Computed values

| compound | space group | functional | result |
|---|---|---|---|
| HfIn2F6 | C2/m, monoclinic | r²SCAN+rVV10 shifted to the HSE06 gap | long-wavelength limit of the optical refractive index n∞ 1.87; ε_inf 3.51; RI at 589 nm 1.97; optical anisotropy Δn in the long-wavelength limit 0.306; birefringence (λ = 589 nm) 0.444; νd 10 |
| MoW2Se4S2 | P3m1, trigonal | r²SCAN shifted to the HSE06 gap with spin–orbit coupling | long-wavelength limit of the optical refractive index n∞ 3.42; ε_inf 11.7; RI at 589 nm 4.20; optical anisotropy Δn in the long-wavelength limit 0.750; birefringence (λ = 589 nm) 1.460; photon energy at which the direct absorption coefficient reaches 1 μm⁻¹ 1.67 eV |
| EuBa2B6O12 | R-3, rhombohedral | r²SCAN shifted to the HSE06 gap | long-wavelength limit of the optical refractive index n∞ 1.65; ε_inf 2.72; RI at 589 nm 1.68; optical anisotropy Δn in the long-wavelength limit 0.070; birefringence (λ = 589 nm) 0.072; photon energy at which the direct absorption coefficient reaches 1 μm⁻¹ 3.09 eV |
| HgCaRb2F6 | Fm-3m, cubic | r²SCAN shifted to the HSE06 gap | long-wavelength limit of the optical refractive index n∞ 1.50; ε_inf 2.24; RI at 589 nm 1.51; νd 68; photon energy at which the direct absorption coefficient reaches 1 μm⁻¹ 5.72 eV; calculated offset of the absorption onset above the band gap 0.42 eV |
| C10H6Cl4O2P2 | P21, monoclinic | r²SCAN+rVV10 shifted to the HSE06 gap | long-wavelength limit of the optical refractive index n∞ 1.85; ε_inf 3.42; RI at 589 nm 1.92; optical anisotropy Δn in the long-wavelength limit 0.098; birefringence (λ = 589 nm) 0.132; νd 15 |
| C12H12FeO6 | P21/c | r²SCAN+rVV10 shifted to the HSE06 gap | long-wavelength limit of the optical refractive index n∞ 2.76; ε_inf 7.63; optical anisotropy Δn in the long-wavelength limit 2.229; birefringence (λ = 589 nm) 1.612; photon energy at which the direct absorption coefficient reaches 1 μm⁻¹ 1.28 eV; calculated offset of the absorption onset above the band gap 0.04 eV |
| C16H13ClN2S | P-1, triclinic | r²SCAN+rVV10 shifted to the HSE06 gap | long-wavelength limit of the optical refractive index n∞ 1.99; ε_inf 3.98; RI at 589 nm 2.30; optical anisotropy Δn in the long-wavelength limit 0.729; birefringence (λ = 589 nm) 1.329; photon energy at which the direct absorption coefficient reaches 1 μm⁻¹ 2.45 eV |
| MnRb2GeCl6 | Fm-3m, cubic | r²SCAN+U+rVV10 shifted to the HSE06 gap | long-wavelength limit of the optical refractive index n∞ 1.92; ε_inf 3.68; RI at 589 nm 1.99; νd 17; photon energy at which the direct absorption coefficient reaches 1 μm⁻¹ 3.71 eV; calculated offset of the absorption onset above the band gap 0.28 eV |
| MgMnF5 | P-1 | r²SCAN+U shifted to the HSE06 gap | long-wavelength limit of the optical refractive index n∞ 1.47; ε_inf 2.16; RI at 589 nm 1.48; optical anisotropy Δn in the long-wavelength limit 0.091; birefringence (λ = 589 nm) 0.097; νd 53 |
| C11H17Cl3O4 | P21, monoclinic | r²SCAN+rVV10 shifted to the HSE06 gap | long-wavelength limit of the optical refractive index n∞ 1.61; ε_inf 2.60; RI at 589 nm 1.63; optical anisotropy Δn in the long-wavelength limit 0.087; birefringence (λ = 589 nm) 0.091; νd 64 |
| ScHgCl3 | R-3, rhombohedral | r²SCAN+rVV10 shifted to the HSE06 gap | long-wavelength limit of the optical refractive index n∞ 1.96; ε_inf 3.85; RI at 589 nm 2.09; optical anisotropy Δn in the long-wavelength limit 0.051; birefringence (λ = 589 nm) 0.059; photon energy at which the direct absorption coefficient reaches 1 μm⁻¹ 2.23 eV |
| K2UOSe3 | Immm | r²SCAN shifted to the HSE06 gap with spin–orbit coupling | long-wavelength limit of the optical refractive index n∞ 2.66; ε_inf 7.10; RI at 589 nm 2.74; optical anisotropy Δn in the long-wavelength limit 0.758; birefringence (λ = 589 nm) 0.683; photon energy at which the direct absorption coefficient reaches 1 μm⁻¹ 0.99 eV |